Simulation summary

Sn₂Pb₂TeSSe₂ (P4/mmm), +1.5% biaxial strain parallel to (100), zero out-of-plane strain by r2SCAN+rVV10 -> total energy per atom referenced to zero strain 4.642 meV atom⁻¹, mean biaxial stress (tension positive) 1.644 GPa